Formula	System	Theory	Bond distance of the new N-Ga bond in the product state [Å]	Bond distance of the new H-N bond in the product state [Å]
clean GaN (101̄0) facet	reaction NH3(g) → NH2* + H* (dissociative adsorption; NH2 goes to the Ga atom and H to the N atom) at two top atoms that surface each other across a trough (bare Ga and bare N), 1.32 nm² cell	r2SCAN+rVV10	1.90	1.04